Computed values

* Sc3AuGa3 (Imm2): DFT-r2SCAN log-log slope of magnetic moment versus volume -3.55, bulk modulus under hydrostatic loading 85.8 GPa
* Ir-Ga-Al compound Ir$_{3}$Ga$_{2}$Al (#123): DFT-r2SCAN mean atoms-in-molecules (AIM) basin volume for Ir 19.5 Å³, mean atoms-in-molecules (AIM) basin volume for Ga 9.7 Å³, mean atoms-in-molecules (AIM) basin volume for Al 4.2 Å³
* CoSn2 (I4/mcm): DFT-r2SCAN bulk modulus B 105 GPa
* La2Rh3Ir2B4 (Fmmm): DFT-r2SCAN imaginary part of the dielectric constant due to interband transitions at 0.5 eV 30, imaginary part of the dielectric constant due to interband transitions at 0.75 eV 28, imaginary part of the dielectric constant due to interband transitions at 1 eV 31, imaginary part of the dielectric constant due to interband transitions at 1.25 eV 24, imaginary part of the dielectric constant due to interband transitions at 1.5 eV 24, imaginary part of the dielectric constant due to interband transitions at 2 eV 19
* K$_{2}$NaCoC$_{6}$N$_{6}$ (#14): DFT-r2SCAN elastic modulus c$_{11}$ 28.4 GPa, elastic modulus c$_{12}$ 19.6 GPa, elastic modulus c$_{13}$ 11.3 GPa, elastic modulus c$_{22}$ 39.0 GPa, elastic modulus c$_{23}$ 12.7 GPa, elastic modulus c$_{33}$ 34.7 GPa
* yttrium zinc germanide Y$_{2}$Zn$_{3}$Ge$_{4}$ (#64): DFT-r2SCAN d$_{NN}$(Zn–Ge) 2.50 Å, d$_{NN}$(Y–Ge) 3.03 Å
* potassium silver hydride K$_{2}$AgH$_{3}$ (#64): r2SCAN shifted to the HSE06 gap long-wavelength limit of the optical refractive index n$_{∞}$ 1.86, ion-clamped dielectric constant 3.47, refractive index at a wavelength of 589 nm 1.95, long-wavelength Δn 0.038, Δn(589 nm) 0.054, Abbe value 14
* Ca-Pt-Zn compound Ca$_{3}$PtZn$_{2}$ (#62): DFT-r2SCAN average volume per atom 26 Å³ per atom
* sodium lithium vanadium oxide Na$_{2}$LiVO$_{4}$ (#31): DFT-HSE06 computed band gap 5.7 eV
* Zr3Pd2Zn4 (Cccm): DFT-r2SCAN shortest Zn–Zn bond length 2.52 Å, d$_{NN}$(Pd–Zn) 2.60 Å, shortest Zr–Zr bond length 2.83 Å
* Ca-Au-Al-Sn compound CaAu$_{3}$AlSn (#15): DFT-r2SCAN d$_{NN}$(Au–Al) 2.54 Å, d$_{NN}$(Au–Sn) 2.74 Å, d$_{NN}$(Ca–Au) 3.02 Å
* Mo-Rh-Pt compound Mo$_{2}$Rh$_{2}$Pt$_{5}$ (#12): DFT-r2SCAN Fermi-level density of states 0.84 per eV per atom
* La$_{4}$SeS$_{3}$ (#65): DFT-HSE06 computed band gap 0.0 eV
* Ag$_{2}$HPO$_{4}$ (#151): DFT-r2SCAN ρ$_{calc}$ 5.21 g/cm3
* MgMnF4 (Cm): r2SCAN+U valence-band separation E$_{v1}$ − E$_{v2}$ within the VBM spin channel 0.06 eV
* Mn-Co-Rh compound MnCoRh$_{2}$ (#123): DFT-r2SCAN wavelength of the reflectance dip 400 nm, dip reflectivity R$_{dip}$ 52 %
* LiCrPO$_{5}$H (#2): DFT-HSE06 maximum absolute local magnetic moment on Cr (atomic-sphere integration) 2.48 μ_B
* Sc3Co2 (P-3m1): DFT-r2SCAN cobalt electric field gradient (V$_{zz}$) -0.22 ×10²¹ V/m², Co quadrupolar asymmetry parameter η$_{Q}$ 0.00, unsigned quadrupole coupling constant (QCC) of Co 2.22 MHz, highest-frequency Co NQR line 0.476 MHz
* sodium iron indium oxide Na$_{3}$FeIn$_{2}$O$_{6}$ (#12): r2SCAN+U d$_{NN}$(Fe–O) 2.08 Å, d$_{NN}$(In–O) 2.19 Å, d$_{NN}$(Na–O) 2.37 Å
* AcI$_{2}$Br (#63): DFT-HSE06 computed band gap 3.7 eV
* calcium aluminum arsenide Ca$_{5}$Al$_{2}$As$_{6}$ (#55): DFT-r2SCAN average volume per atom 24 Å³ per atom
* iridium aluminum germanide Ir$_{2}$Al$_{8}$Ge (#12): DFT-r2SCAN modulus of rigidity 80.4 GPa, E 201 GPa, lateral contraction ratio ν 0.25, ρ$_{calc}$ 6.54 g/cm3, bulk modulus under hydrostatic loading 134 GPa, A$_{U}$ 0.21
* Zr-Rh-Ag compound Zr$_{8}$Rh$_{3}$Ag (#123): DFT-r2SCAN optical reflectivity R at 450 nm 56 %, optical reflectivity R at 550 nm 59 %, optical reflectivity R at 633 nm 58 %, optical reflectivity R at 650 nm 58 %
* KMgZnBr5 (C2/c): r2SCAN+rVV10 conduction-band effective mass 0.35 m_0